rhombohedral yttrium rhodium silicide (YRh$_3$Si$_7$) in R-3c by DFT-r2SCAN => reflectivity (450 nm) 50 %, reflectivity (550 nm) 48 %, reflectivity (633 nm) 47 %, reflectivity (650 nm) 48 %
trigonal lanthanum indium germanide (La$_3$In$_2$Ge) in P-3m1 by DFT-r2SCAN => reflectivity (450 nm) 57 %, reflectivity (550 nm) 59 %, reflectivity (633 nm) 61 %, reflectivity (650 nm) 62 %
rhombohedral intermetallic PdPtAu$_2$ in R3m by DFT-r2SCAN => reflectivity (450 nm) 59 %, reflectivity (550 nm) 64 %, reflectivity (633 nm) 66 %, reflectivity (650 nm) 66 %
rhombohedral intermetallic Zr$_3$Au$_2$Al$_7$ in R-3m by DFT-r2SCAN => reflectivity (450 nm) 56 %, reflectivity (550 nm) 56 %, reflectivity (633 nm) 57 %, reflectivity (650 nm) 56 %
tetragonal intermetallic Y$_2$NiAl$_8$ in P4/mmm by DFT-r2SCAN => reflectivity (450 nm) 59 %, reflectivity (550 nm) 57 %, reflectivity (633 nm) 55 %, reflectivity (650 nm) 55 %
orthorhombic intermetallic DyPtAl in Pnma by DFT-r2SCAN => reflectivity (450 nm) 50 %, reflectivity (550 nm) 49 %, reflectivity (633 nm) 57 %, reflectivity (650 nm) 57 %
BaAu11Si in C2/m by DFT-r2SCAN => reflectivity (450 nm) 50 %, reflectivity (550 nm) 62 %, reflectivity (633 nm) 68 %, reflectivity (650 nm) 68 %
monoclinic intermetallic Au$_2$ZnBi in P2$_1$/m by DFT-r2SCAN => reflectivity (450 nm) 64 %, reflectivity (550 nm) 69 %, reflectivity (633 nm) 68 %, reflectivity (650 nm) 68 %